compound; system; theory; remark; C_Q (e²qQ/h) of ¹⁷O [MHz]
amorphous-phase InGaZnO4; "O atom (bonded to 3 In and 1 Ga; 2.47 Å from the defect) at interstitial H (charge +1; as a hydroxyl; nearest metals Ga at 2.3 Å, Zn at 2.4 Å, Zn at 2.6 Å, In at 2.8 Å and In at 2.8 Å)"; LAK on r2SCAN geometries; "such values missed their lab check; a learned potential made the glass; includes a lasting rearrangement of the glass"; 2.07